First-principles data

As measured, ZrI3 (hexagonal, P63/mcm) has a density of 5.18 g/cm³. According to r²SCAN+D4, monoclinic zirconium triiodide [C2/m, monoclinic] has a density of 5.08 g/cm³ and an energy above competing phases of 45 meV/atom.
According to r²SCAN+U, monoclinic BaYFe4O7 [P2_1, monoclinic] has a largest atomic moment of 3.71 μB, a magnetisation of 0.06 T and a lead of parallel spins over the best other order of -65 meV per magnetic atom.
At the r²SCAN+rVV10 level, Ca2Zn2P2Te [P63/mmc] shows an energy of formation of -1.10 eV/atom.
According to r²SCAN+rVV10, monoclinic Mn2FeOF5 [Cm, monoclinic] has a density of 4.40 g/cm³, an energy above competing phases of 54 meV/atom and a cohesive energy of 4.73 eV/atom.